Computed values

According to PBEsol, hexagonal NiLiN [P6̄m2] has a formation energy from the elements of -0.1 eV/atom.

According to r2SCAN+rVV10, KNaCu2O4 [P2/m] has a formation energy from the elements of -1.2 eV/atom.

According to HSEsol, trigonal PbSi₂O₆ [P3̄1m] has a formation energy from the elements of -2.2 eV/atom.

According to PBE, CsPr2CuTe4 [Cmcm] has a formation energy from the elements of -1.2 eV/atom.

According to r2SCAN, monoclinic NiK₃SbO₅ [C2/m] has a formation energy from the elements of -1.5 eV/atom.

According to r2SCAN, Cu2CrOsO6 [R3] has a formation energy from the elements of -1.2 eV/atom.

According to r2SCAN+rVV10, triclinic Ti₂AlCsO₆ [P1̄] has a formation energy from the elements of -3.2 eV/atom.

At the HSE06 level, RaBaZrPoO6 [R3] shows a formation energy from the elements of -2.5 eV/atom.